Within PET-MAD-S 1.6 (machine-learned potential), Al2SiS (I-42d) is found to have a Hill-averaged shear modulus G_H of 34.18 GPa, a Hill-averaged Young's modulus of 88.42 GPa, a c11 of 97.67 GPa, a c12 of 60.81 GPa, a c13 of 53.83 GPa and a c33 of 110.5 GPa.

Within r2SCAN, LaLuY2O6 (Pm) (-1% uniaxial strain along [100]) is found to have a mean atomic volume of 14 Å^3/atom.

ordered Al0.25In0.75P (P-43m) (-3% uniaxial strain along [111], other dimensions held) was studied in r2SCAN, where its static dielectric constant κ equals 11.

CdAl4As4Te (R3m) was studied in mBEEF, where its theoretical bandgap equals 1.3 eV.

normal spinel magnesium indium oxide was studied in r2SCAN, where its mean atomic volume equals 13 Å^3/atom.

Li6NO5I (F-43m) was studied in r2SCAN, where its theoretical bandgap equals 4.7 eV.

Within HSE06, Ta3Ru2In3 (P-62m) is found to have a theoretical bandgap of 0.0 eV.

Within HSE06, Cu2Al2SeSTe2 (C2) is found to have a mean atomic volume of 24 Å^3/atom.

Within LDA, zinc blende beryllium selenide (+1.6% biaxial strain in the (110) plane, other dimensions held) is found to have a theoretical bandgap of 2.4 eV. Experimentally, unstrained BeSe (F-43m) has a band gap of 4.2 eV.

Mg4Ga2AsPN8 (Pm) was studied in LDA, where its mean atomic volume equals 11 Å^3/atom.

Pd3Pt5In4 (P-1) was studied in r2SCAN, where its mean atomic volume equals 17 Å^3/atom.

ZrRhNiZn (F-43m) was studied in HSE06, where its softest optical mode frequency at q = 0 (negative if unstable) equals 144.4 1/cm.

Within PBEsol+DMFT, L11 PdAg is found to have a largest local d moment surviving at long times in the paramagnet of 0.025 Bohr magnetons, a maximum instantaneous local moment of a d shell of 0.608 Bohr magnetons and an effective mass enhancement of 1.046.

Cu3AsSe3S (R3m) (at 4 GPa) was studied in HSE06, where its mean atomic volume equals 20 Å^3/atom.

GeSnS2 (Amm2) was studied in AFQMC, where its E_coh per atom equals 3.681 eV per atom.

Within PET-OMat-S (machine-learned potential), BaAg2O2 (I4_1/amd) is found to have a mean atomic volume of 19 Å^3/atom.

KMg4Sb3 (R-3m) (+1% biaxial strain in the (0001) plane) was studied in DD-r2SCANH, where its theoretical E_g (direct) equals 1.669 eV.

Within PBEsol, RuPd2NiGe2 (P-4m2) is found to have a mean atomic volume of 14 Å^3/atom.

Li2BaSbP (I4mm) was studied in PET-OMat-S (machine-learned potential), where its heat of formation equals -0.8 eV per atom.

Na3HF2 (P-3m1) was studied in LDA, where its Hill-averaged shear modulus G_H equals 31.26 GPa, its Hill-averaged Young's modulus equals 76.73 GPa, its c11 equals 87.88 GPa, its c12 equals 24.09 GPa and its c13 equals 28.66 GPa.

RbMg4Sb3 (P4/mmm) (at 4 GPa) was studied in LC-ωPBE+SOC, where its theoretical bandgap equals 4.7 eV.

GaAl2P2Sb (I-4m2) (+2% biaxial strain in the (001) plane) was studied in HSE06, where its theoretical E_g (direct) equals 1.715 eV.

Ge4SF6 (R3) (at 1.5 GPa) was studied in LDA, where its mean atomic volume equals 15 Å^3/atom.

Within evGW@r2SCAN, ScBi3As4O16 (P2) is found to have a theoretical bandgap of 5.1 eV.